Computed values

Calculations on slip by 1/3[-12-10] on the (10-11) plane in hafnium metal (space group P6₃/mmc, #194) with PBEsol on r2SCAN geometries (remark: not checked against measurements) yield a γ_us (normal and lateral relaxation) of 809 mJ/m².
With LDA on r2SCAN geometries, we obtain for slip by 1/2[1-10] on the (110) plane in cadmium(II) sulfide (space group F-43m, #216) (remark: not checked against measurements) a γ_us (normal and lateral relaxation) of 635 mJ/m².